amorphous Si3N4, Ru on Si's site, mean over sites
functional: hybrid DFT (HSE06)
remark: this method missed its lab check in oxides; a learned potential made the glass
vertical level above valence band (charge 0 to -1): 2.61 eV
vertical level below conduction band (charge 0 to -1): 1.60 eV
vertical level above valence band (charge -1 to 0): 1.08 eV
vertical level below conduction band (charge -1 to 0): 3.14 eV
vertical level above valence band (charge -1 to -2): 3.55 eV
vertical level below conduction band (charge -1 to -2): 0.66 eV